Simulation summary

compound, system, method, remark, result
an adlayer of NO on Si-terminated Mo3Si(110), 1.35 nm² cell, r²SCAN+rVV10//rev-vdW-DF2, "not checked against measurements; at best metastable in rev-vdW-DF2; a forced packing, past saturation; lies above a mixture of thinner and denser layers in rev-vdW-DF2; a structure isn't fully relaxed", average adsorption energy per adsorbate at a coverage of 14.8 nm⁻² (negative if bound) -1.43 eV
CH₃ overlayer on tetragonal MoSi₂(110) (mixed Mo/Si termination), slab area 1.25 × 10⁻¹⁴ cm² per cell, RPBE//rev-vdW-DF2, not checked against measurements; the surface itself rearranges, average adsorption energy per adsorbate at a coverage of 8.8 nm⁻² (negative if bound) -1.24 eV; average adsorption energy per adsorbate at a coverage of 9.6 nm⁻² (negative if bound) -1.15 eV; average adsorption energy per adsorbate at a coverage of 10.4 nm⁻² (negative if bound) -1.01 eV
NH₃ on Ir(211), slab area 1.09 × 10⁻¹⁴ cm² per cell, optB88-vdW//rev-vdW-DF2, at best metastable in rev-vdW-DF2, average adsorption energy per adsorbate at a coverage of 9.1 nm⁻² (negative if bound) -0.59 eV
an adlayer of iPr-dad on Al/Ni-terminated NiAl(110), "1.64 nm² cell, iPr-dad: 1,4-diisopropyl-1,4-diazabutadiene", RPBE//rev-vdW-DF2, "not checked against measurements; at best metastable in rev-vdW-DF2; a forced packing, past saturation", average adsorption energy per adsorbate at a coverage of 3.0 nm⁻² (negative if bound) 2.65 eV
CH₃ overlayer on the Al-terminated (110) face of γ-TiAl, slab area 1.37 × 10⁻¹⁴ cm² per cell, r²SCAN+rVV10//rev-vdW-DF2, not checked against measurements; the surface itself rearranges; the slab's lower magnetic state isn't used, average adsorption energy per adsorbate at a coverage of 2.9 nm⁻² (negative if bound) -1.86 eV; average adsorption energy per adsorbate at a coverage of 5.8 nm⁻² (negative if bound) -1.85 eV; average adsorption energy per adsorbate at a coverage of 7.3 nm⁻² (negative if bound) -1.81 eV; average adsorption energy per adsorbate at a coverage of 10.2 nm⁻² (negative if bound) -1.77 eV
adlayer of PhMe on Mo(110), slab area 1.75 × 10⁻¹⁴ cm² per cell, optB88-vdW//rev-vdW-DF2, not checked against measurements, average adsorption energy per adsorbate at a coverage of 0.6 nm⁻² (negative if bound) -2.48 eV; average adsorption energy per adsorbate at a coverage of 1.1 nm⁻² (negative if bound) -2.45 eV; average adsorption energy per adsorbate at a coverage of 1.7 nm⁻² (negative if bound) -2.38 eV; average adsorption energy per adsorbate at a coverage of 2.3 nm⁻² (negative if bound) -2.26 eV
NO on Ru(0001), slab area 1.02 × 10⁻¹⁴ cm² per cell, rev-vdW-DF2, -, average adsorption energy per adsorbate at a coverage of 15.7 nm⁻² (negative if bound) -2.37 eV
CO adlayer/ε-TaN(101̄1) (N-terminated), slab area 1.12 × 10⁻¹⁴ cm² per cell, r²SCAN+rVV10//rev-vdW-DF2, not checked against measurements, average adsorption energy per adsorbate at a coverage of 0.9 nm⁻² (negative if bound) -2.15 eV; average adsorption energy per adsorbate at a coverage of 3.6 nm⁻² (negative if bound) -1.89 eV; average adsorption energy per adsorbate at a coverage of 5.4 nm⁻² (negative if bound) -1.69 eV; average adsorption energy per adsorbate at a coverage of 7.1 nm⁻² (negative if bound) -1.56 eV; average adsorption energy per adsorbate at a coverage of 8.9 nm⁻² (negative if bound) -1.40 eV; average adsorption energy per adsorbate at a coverage of 10.7 nm⁻² (negative if bound) -1.26 eV
AlF* on Al/Ir-terminated IrAl(110), slab area 1.02 × 10⁻¹⁴ cm² per cell, optB88-vdW//rev-vdW-DF2, not checked against measurements, average adsorption energy per adsorbate at a coverage of 11.7 nm⁻² (negative if bound) -2.53 eV
layer of NO adsorbed on the silicon-terminated (210) face of HfSi (indexed with b < c < a), slab area 1.07 × 10⁻¹⁴ cm² per cell, r²SCAN+rVV10//rev-vdW-DF2, "not checked against measurements; at best metastable in rev-vdW-DF2; lies above a mixture of thinner and denser layers in rev-vdW-DF2; may be too high, as it was run without spin", average adsorption energy per adsorbate at a coverage of 6.5 nm⁻² (negative if bound) -2.78 eV
adlayer of chd on Rh(211), "1.07 nm² cell, chd: 1,3-cyclohexadiene", r²SCAN+rVV10//rev-vdW-DF2, not checked against measurements; the slab's lower magnetic state isn't used, average adsorption energy per adsorbate at a coverage of 0.9 nm⁻² (negative if bound) -3.33 eV; average adsorption energy per adsorbate at a coverage of 1.9 nm⁻² (negative if bound) -3.30 eV; average adsorption energy per adsorbate at a coverage of 2.8 nm⁻² (negative if bound) -2.57 eV; average adsorption energy per adsorbate at a coverage of 3.7 nm⁻² (negative if bound) -1.93 eV
PF₃ on Pt(111), slab area 1.29 × 10⁻¹⁴ cm² per cell, RPBE//rev-vdW-DF2, -, average adsorption energy per adsorbate at a coverage of 0.8 nm⁻² (negative if bound) -1.07 eV; average adsorption energy per adsorbate at a coverage of 1.6 nm⁻² (negative if bound) -1.06 eV; average adsorption energy per adsorbate at a coverage of 2.3 nm⁻² (negative if bound) -1.04 eV; average adsorption energy per adsorbate at a coverage of 3.1 nm⁻² (negative if bound) -1.02 eV; average adsorption energy per adsorbate at a coverage of 3.9 nm⁻² (negative if bound) -0.93 eV; average adsorption energy per adsorbate at a coverage of 4.7 nm⁻² (negative if bound) -0.81 eV
NH₃ adsorbed on Al-terminated θ-CuAl₂(001), slab area 1.46 × 10⁻¹⁴ cm² per cell, r²SCAN+rVV10//rev-vdW-DF2, not checked against measurements, average adsorption energy per adsorbate at a coverage of 0.7 nm⁻² (negative if bound) -1.02 eV; average adsorption energy per adsorbate at a coverage of 2.7 nm⁻² (negative if bound) -0.94 eV; average adsorption energy per adsorbate at a coverage of 4.1 nm⁻² (negative if bound) -0.80 eV; average adsorption energy per adsorbate at a coverage of 5.5 nm⁻² (negative if bound) -0.72 eV
Si-terminated NiSi₂(111) with an adlayer of NO, slab area 1.15 × 10⁻¹⁴ cm² per cell, r²SCAN+rVV10//rev-vdW-DF2, "not checked against measurements; the surface itself rearranges; at best metastable in rev-vdW-DF2; may be too high, as it was run without spin", average adsorption energy per adsorbate at a coverage of 7.8 nm⁻² (negative if bound) -2.07 eV; average adsorption energy per adsorbate at a coverage of 8.7 nm⁻² (negative if bound) -2.06 eV
PF₃* on Al/Rh-terminated RhAl(110), slab area 1.01 × 10⁻¹⁴ cm² per cell, r²SCAN+rVV10//rev-vdW-DF2, not checked against measurements, average adsorption energy per adsorbate at a coverage of 1.0 nm⁻² (negative if bound) -2.14 eV; average adsorption energy per adsorbate at a coverage of 2.0 nm⁻² (negative if bound) -2.14 eV; average adsorption energy per adsorbate at a coverage of 3.0 nm⁻² (negative if bound) -2.17 eV; average adsorption energy per adsorbate at a coverage of 4.0 nm⁻² (negative if bound) -2.18 eV; average adsorption energy per adsorbate at a coverage of 4.9 nm⁻² (negative if bound) -1.96 eV; average adsorption energy per adsorbate at a coverage of 5.9 nm⁻² (negative if bound) -1.68 eV
Si-terminated TaSi₂(101̄2) with an adlayer of NO, slab area 1.53 × 10⁻¹⁴ cm² per cell, RPBE//rev-vdW-DF2, not checked against measurements; the surface itself rearranges; at best metastable in rev-vdW-DF2; the program warned about an electronic state, average adsorption energy per adsorbate at a coverage of 9.8 nm⁻² (negative if bound) -1.30 eV